First-principles data

KCuTe3 [C2/c], non-spin-polarized | HSE06 | theoretical min. direct gap: 0.99 eV | ρ_calc: 4.65 g/cm³
antiperovskite Sr3PbO | r2SCAN+rVV10 | bulk modulus: 49 GPa
Ba6Au3Sb [P21/m], (10-2)-oriented surface | r2SCAN | work function: 2.65 eV
LaRhI [P-3m1] | r2SCAN+rVV10 | shear modulus of elasticity: 14 GPa | Young modulus: 38 GPa
MnCo [Pm-3m], (210)-oriented surface | r2SCAN | surface energy per unit area: 2.39 J/m²
Mg2MnF6 [P42/mnm] | r2SCAN+rVV10 | shear modulus of elasticity: 43 GPa | Young modulus: 113 GPa
NbMo4Si3 [I4/mcm], (301)-oriented surface | r2SCAN | surface energy per unit area: 2.48 J/m²
Sn [P6/mmm] | r2SCAN | ρ_calc: 7.17 g/cm³ | cohesive energy: 3.13 eV per atom | D(EF): 0.473 per eV per atom [measured: Sn (I41/amd): cohesive energy 3.13 eV per atom; Sn (phase not stated): density 7.3 g/cm³ (293 K, higher of two allotrope values)]
wurtzite InAs [P63mc] | G0W0@r2SCAN (with r2SCAN's spin-orbit coupling added) | theoretical spin-orbit-corrected G0W0 minimum direct gap: 0.52 eV | theoretical difference between the direct and fundamental band gaps (G0W0+SOC): 0.00 eV
CaAu3Ga3 [P21/m], interstitial O | r2SCAN (remark: with the framework broken) | single-atom oxygen binding energy in the host: 2.30 eV
SrMg(CO3)2 [R-3] | r2SCAN+rVV10 | bulk modulus: 93 GPa
GaAl3N4 [Pm] | r2SCANh | formation energy from the elements: -1.41 eV per atom